We ran r2SCAN on GeO$_{8}$P$_{2}$Pb [C2/c] and found that its germanium 4p occupation number per atom is 1.0, its mean energy of the filled germanium 4p states measured from the valence band edge is -6.75 eV, its phosphorus 3p occupation number per atom is 1.1, its mean energy of the filled phosphorus 3p states measured from the valence band edge is -5.33 eV, its oxygen 2p occupation number per atom is 5.0 and its mean energy of the filled oxygen 2p states measured from the valence band edge is -2.99 eV. We ran r2SCAN on YbPdGa$_{2}$ intermetallic [Cmcm] and found that its bare intraband plasma frequency ħω_p is 4.28 eV, its minimum unscreened plasma energy over polarizations is 4.06 eV, its lowest-energy plasmon is 13.33 eV, its −ε′/ε″ (633 nm) is 0.31, its opaque-surface solar absorptance α$_{sol}$ is 37 % and its VLT (10 nm film) is 30 %. We ran r2SCAN on ZrAgGa intermetallic [P-62m] and found that its Zr 4d projected DOS at the Fermi level (states/eV per Zr atom) is 0.57, its Ag 4d projected DOS at the Fermi level (states/eV per Ag atom) is 0.035, its Ga 4s projected DOS at the Fermi level (states/eV per Ga atom) is 0.003 and its Ga 4p projected DOS at the Fermi level (states/eV per Ga atom) is 0.18. We ran r2SCAN on AsNiSe [P2$_{1}$3] and found that its modulus of rigidity is 61.3 GPa, its Young's modulus (Y) is 155 GPa, its Poisson ratio (ν) is 0.26, its density is 7.08 g/cm^3, its K is 109 GPa and its universal elastic anisotropy (A$_{U}$) is 0.11. Experiment gives AsNiSe (jolliffeite, Pa-3) a density of 7.1 g/cm³ (calculated from X-ray cell). We ran r2SCAN on Pd13Te3 [Fd-3m] and found that its perceptual lightness L* is 78, its CIE a* is 3, its CIELAB b* (+ yellow, − blue) is 8 and its colour coordinate C* (CIELAB) is 8. When TiPdZn$_{6}$ intermetallic [P4/mmm] is calculated with r2SCAN, the g(E$_{F}$) is 0.29 per eV per atom. When Sc$_{5}$Sn$_{3}$ intermetallic [I4/mcm] is calculated with r2SCAN, the magnitude of the Sc spin magnetic moment with spin-orbit coupling is 0.48 μB and the total m$_{s}$ (with SOC) is 3.85 μB per formula unit. When Ba$_{2}$Ga$_{3}$Al$_{4}$Si (barium gallium aluminum silicide) [P-4m2] is calculated with r2SCAN, the imaginary part of the interband dielectric function at 3 eV is 18 and the imaginary part of the interband dielectric function at 5 eV is 5.4. When the 189Os Mössbauer effect in K$_{3}$YOs$_{2}$O$_{9}$ (potassium yttrium osmium oxide) [P-3m1] is calculated with r2SCAN, the Os Mössbauer isomer shift with respect to the ¹⁸⁹Ir source is -0.83 mm/s. We ran HSE06 on Cs3MnCl7 [P4/mbm] and found that its magnitude of the largest Mn magnetic moment within atomic spheres is 3.16 μB. We ran r2SCAN on CaAuInAl intermetallic [Amm2] and found that its D(E$_{F}$) with spin-orbit interaction is 0.29 per eV per atom. When Sr2AgFe2N3 [C2/c] is calculated with r2SCAN, the elastic stiffness constant C$_{46}$ is -10.4 GPa.